SevenNet-0 (machine-learned potential) run on HfCaO2F2 (R3m), (11-20) surface, 5.5 Å thick film finished: specific surface energy = 0.6 J/m^2
PBE run on GeSSe, neutral S vacancy in a sheet, 36-atom cell (remark: doubtful) finished: total spin magnetic moment of the cell = 0.393 Bohr magnetons, maximum spin magnetic moment on a single atom = 0.008 Bohr magnetons
PET-MAD-S 1.6+D3(BJ) (machine-learned potential) run on Al2Sc2YN5 (C2/m) (remark: without LO-TO splitting) finished: highest Γ-point phonon frequency = 697 cm-1
SCAN run on Ga3Se2S, 2D sheet (remark: doubtful: it includes the strain energy of another functional's geometry) finished: mixing energy relative to isostructural GaSe and GaS sheets = 1.371 meV atom⁻¹
MACE-MPA-0 (machine-learned potential) run on InAgRb2Br6 (Fm-3m) (remark: doubtful: the cell is unstable against strain in DFT) finished: speed of sound (longitudinal, polycrystalline) = 2.763 km s⁻¹, S-wave velocity of the polycrystalline material = 1.398 km s⁻¹, θD from the mean sound velocity = 143.1 K
PBE run on CsHSO4 (P21/c), F substituting for O (site 3 of 4), 1 in 16 (remark: doubtful) finished: maximum spin magnetic moment on a single atom = 0.097 Bohr magnetons
PBE run on TiCuAl2 (Imm2), (100) surface, 6.8 Å film finished: mean distance to the closest neighbouring atom = 2.620 Å, slab thickness between the outermost nuclei = 5.369 Å, shortest interatomic distance d_min = 2.502 Å
r²SCAN+rVV10 run on MoTiSi (Ima2), Mo-site Ta, 12.5% Ta-doped finished: near-Fermi-level density of states (DOS, window half-width ≈ 0.4 eV) = 0.683 states/eV per atom
PBEsol run on half-Heusler PtTiGe, neutral Ti-site vacancy, 24-atom cell, chemical potentials of the pure elements (remark: doubtful: it includes the strain energy of another functional's geometry) finished: E_f = 4.4 eV
PBEsol run on ordered Hf0.5Ti0.5O2 (I-4m2), (100) surface, 5.8 Å thick film finished: mean distance to the closest neighbouring atom = 1.893 Å, slab thickness between the outermost nuclei = 4.816 Å, shortest interatomic distance d_min = 1.746 Å
r²SCAN+D3(BJ)-ATM run on Mo3Ti3C2P4 (P-3m1) finished: near-Fermi-level density of states (DOS, window half-width ≈ 0.4 eV) = 0.395 states/eV per atom
r2SCAN run on tetragonal silicon disulfide (I-42d), (110) surface, 13.6 Å thick film finished: calculated direct gap Eg,dir = 2.865 eV
PBEsol run on InPdLi2 (F-43m), (110) surface, 8.9 Å thick film finished: calculated VBM–CBM gap = 0.0 eV
PBE+D3(BJ) run on ordered Cd0.5Hg0.5Te (P3m1) finished: calculated direct gap Eg,dir = 0.177 eV
LDA (VWN) run on zinc-blende gallium phosphide, (110) surface, 7.7 Å thick film (remark: doubtful: it includes the strain energy of another functional's geometry) finished: specific surface energy = 1.0 J/m^2 [expt.: surface energy = 1.9 J/m² (zinc-blende, (110) face)]
PBEsol run on Al4CuIr (R-3m), neutral H interstitial, 24-atom cell, chemical potentials of the pure elements (remark: doubtful: it includes the strain energy of another functional's geometry) finished: E_f = 0.2 eV